Formula, Symmetry, Case, Method, Remark, Calculated Eg [eV], experiment
OsPAs, Pmn2_1, at a pressure of 8 GPa, HSEsol, -, 1.39, -
SnSe2, -, "2D sheet, cell parameters taken from WSe2", HSE06, -, 0.00, -
CdMg3S3Te, P3m1, -, HSE06@PBE, -, 1.74, -
Na3V6N11, P4bm, "-3% strain along [100], no Poisson relaxation", PBE0, -, 2.47, -
Ge2Si, I4/mmm, -, optB88-vdW, -, 0.00, -
TiO2, P4_2/mnm, cell parameters taken from GeO2, GW (G0W0 from PBE), -, 3.49, "unstrained TiO2 (rutile, P42/mnm): band gap 3.1 eV (nominal reported gap)"
InGaAsSb, P3m1, -, HSE06, -, 0.00, -
CdCo3O4, Pm, -, r²SCAN, not the ground state, 0.00, -
WMoTe4, -, "sheet, +0.8% biaxial strain in its plane", PW91, "doubtful: the k-points may have missed a band edge, or a crossing of bands", 1.00, -
PbSiAs2, R3m, cell parameters taken from PbSiSb2, PBEsol, -, 0.00, -
In4PAs2Sb, Pmm2, -, PBEsol, -, 0.00, -
InAl5N6, P3m1, +3.6% [0001]/[11-20] shear strain, RPBE, -, 1.62, -
La2YTaO7, Cmmm, -, PBEsol, -, 3.22, -
La2S2Se, P-3m1, -, r2SCAN+D3(BJ), -, 1.98, -
Na5InSe2S2, P2_1, -, HSE06@PBE, -, 2.65, -
MgHfSi2O7, C2, "+2.4% biaxial strain in the (010) plane, other dimensions held", PBE, -, 4.72, -
BiScSe2Te, R3m, cell parameters taken from BiGaSe2Te, LDA, -, 0.39, -
ordered Sc0.5In0.5N, R-3m, -, PBE0, -, 3.85, -
KIn2CP, P4mm, "-2.25% biaxial strain in the (110) plane, other dimensions held", PBE, -, 0.00, -
GeTe2, P3221, -, HSE06, "doubtful: the step to a band edge, which was taken from another method's bands, may not hold here", 0.00, "GeTe2 (cubic): optical gap 0.7 eV (film, annealed at 200 °C, crystallised, some Te-Te bonds, Tauc plot)"
InAlO3, R3m, [0001] axis strained uniaxially by +0.8%, LDA, -, 2.29, -
SrLaGaO4, I4mm, "+2% uniaxial strain along [110], other dimensions held", PBEsol, -, 3.29, -
MoS2, -, 2D sheet, PBE, -, 1.81, -
rock-salt HgS, Fm-3m, at 4 GPa, PBEsol, -, 0.00, HgS (trigonal) at ambient pressure: band gap 2.0 eV (approximate value)